Crystal	Symmetry	Theory	Electronic DOS in a window of about ±0.2 eV centered on the Fermi energy [states/eV per atom]
monoclinic Nb₅C₂N₃	#12	PBE+SOC	0.429